| Formula | Space group | Method | Shear modulus of elasticity [GPa] | Young's modulus [GPa] |
|---|---|---|---|---|
| α-AgVO3 | C2/c | r²SCAN+U | 10 | 27 |
| Cu2ZnSnSe3S | P1 | r²SCAN | 28 | 74 |
| Ni9Pd4SiTe25 | P3 | r²SCAN | 20 | 53 |
| Pd8CuAg5Hg2 | I4/mmm | r²SCAN | 39 | 108 |
| aluminum fluoride | Pnma | r²SCAN | 52 | 123 |
| Mg11As4Se5 | R-3m | r²SCAN | 36 | 89 |
| Zr2Ti19Al39 | Pmm2 | r²SCAN | 86 | 208 |
| Th2CuAu3 | P6/mmm | PBEsol | 40 | 108 |
| Ba4CuZn3Si19 | R3c | r²SCAN | 46 | 116 |
| SrZr(PO4)2 | P-1 | r²SCAN | 47 | 116 |
| gallium antimonate | P21/c | r²SCAN+rVV10 | 109 | 279 |
| NbCoAl | Pnma | r²SCAN | 99 | 251 |
| Na2Mo4O13 | P-1 | r²SCAN | 25 | 64 |
| Gd8Si4O19 | P21 | r²SCAN | 56 | 146 |
| SrGe6N8 | Imm2 | r²SCAN | 73 | 181 |
| Sr3Nb2O7 | Cmcm | r²SCAN | 72 | 187 |